Q: What does rSCAN give for Cs$_{2}$SnBr$_{3}$Cl$_{3}$ in Fmm2?
A: The formation energy referenced to the Fm-3m phases of Cs$_{2}$SnCl$_{6}$ and Cs$_{2}$SnBr$_{6}$ is 4.602 meV/atom.

Task: estimate the PET-MAD-S 1.6 (machine-learned potential) result for the Cu$_{3}$Al(001) surface in Pmmn (13.7 Å film).
Answer: E$_{surf}$ 1.67 J/m^2

Task: estimate the SCAN result for Sn3Ge5 in Cm.
Answer: N(E) within ~0.4 eV of E$_{F}$ 0.164 states/eV per atom

Q: What does PBEsol give for Al substituting for Si in willemite-II Si3N4 in I-43d (1 in 12)?
A: The cell parameter a is 6.489 Å, the mean dopant-site bond length (CN = 4) is 1.859 Å and the ΔV$_{atom}$/V$_{atom}$ is 1.512 %.

Task: estimate the PBE+D3(BJ) result for HfSn$_{2}$S$_{5}$Se in Cm (remark: doubtful).
Answer: m$_{h}$* (harmonic average over directions) 0.408 m₀

Task: estimate the PBEsol result for Ge$_{3}$C in R3m.
Answer: N(E) within ~0.2 eV of E$_{F}$ 0.157 states/eV per atom

Q: What does HSE06@PBE give for the TlBiSeTe(11-20) surface in R3m (8.7 Å film)?
A: The calculated bandgap is 1.28 eV.

Task: estimate the GW (G0W0 from PBE) result for boron nitride (BN) in F-43m.
Answer: calculated bandgap 5.96 eV
When it is measured, the band gap is 6.5 eV (cubic, 300 K).

Q: What does MACE-MPA-0 (machine-learned potential) give for a free-standing 2D crystal of PbFCl-type calcium hydride bromide (1 layer) (remark: doubtful: it includes the strain energy of another functional's geometry)?
A: The enthalpy of formation is -1.44 eV atom⁻¹.

Task: estimate the LDA result for the (010) facet of lutetium orthotantalate (LuTaO$_{4}$) in Pc (10.1 Å film).
Answer: E$_{surf}$ 1.11 J/m^2

Q: What does PBEsol give for neutral antisite Ce on the Hf sublattice in CeHfO$_{4}$ in C2/c (24-atom cell)?
A: The mean radial shift ⟨Δr⟩ of the defect's first neighbours (negative if inward) is 0.127 Å and the max. displacement of host atoms is 0.259 Å.

Q: What does MEAM (force field) give for Fe$_{2}$CoNi in P4/mmm?
A: The lowest zone-center optical phonon frequency (negative if imaginary) is 197.2 cm⁻¹.

Q: What does r²SCAN give for a sheet of Bi2Sb4Te9?
A: The valence band maximum below the vacuum level is 5.27 eV.

Task: estimate the rev-vdW-DF2 result for neutral antisite As on the Ga sublattice (next to 4 As) in In$_{2}$Ga$_{2}$As$_{3}$Sb in P3m1 (32-atom cell).
Answer: mean radial shift ⟨Δr⟩ of the defect's first neighbours (negative if inward) 0.096 Å and max. displacement of host atoms 0.143 Å

Q: What does SevenNet-l3i5 (machine-learned potential) give for the ilmenite magnesium titanium trioxide(0001) surface (13.9 Å film)?
A: The E$_{surf}$ is 1.00 J/m^2.

Task: estimate the r²SCAN result for the (001) facet of yttrium orthoniobate (YNbO$_{4}$) in P2/c (10.5 Å film) (remark: doubtful: it includes the strain energy of another functional's geometry).
Answer: E$_{surf}$ 1.00 J/m^2

Task: estimate the WC result for the anti-rutile dititanium nitride(100) surface (5.0 Å film).
Answer: N(E) within ~0.2 eV of E$_{F}$ 1.508 states/eV per atom

Task: estimate the PBE+D3(BJ) result for a free-standing 2D crystal of TiSSe in P-3m1 (1 layer).
Answer: enthalpy of formation -1.03 eV atom⁻¹

Task: estimate the PBE result for the (001) facet of molybdomenite (lead(II) selenite) (12.8 Å film).
Answer: E$_{surf}$ 0.10 J/m^2

Q: What does PBE give for the IrPdSi$_{2}$(100) surface in Pmn2$_{1}$ (3.5 Å film)?
A: The E$_{vac}$ − E$_{F}$ is 4.59 eV.

Task: estimate the PBEsol result for a neutral vacant Fe site in LaFeSi in P4/nmm (24-atom cell).
Answer: N(E) within ~0.4 eV of E$_{F}$ 0.903 states/eV per atom

Task: estimate the PBE result for a neutral Pd-on-Mg antisite in α-MgPd3 in I4/mmm (32-atom cell) (remark: doubtful).
Answer: N(E) within ~0.4 eV of E$_{F}$ 0.809 states/eV per atom

Q: What does SevenNet-0+D3(BJ) (machine-learned potential) give for a free-standing 2D crystal of arsenious sulfide (As$_{2}$S$_{3}$) in P2$_{1}$/c (1 layer)?
A: The cleavage energy E$_{cl}$ is 0.41 J/m^2.

Q: What does PBEsol give for the (100) surface of TaVN2 in Imm2 (7.1 Å film)?
A: The E$_{surf}$ is 3.43 J/m^2.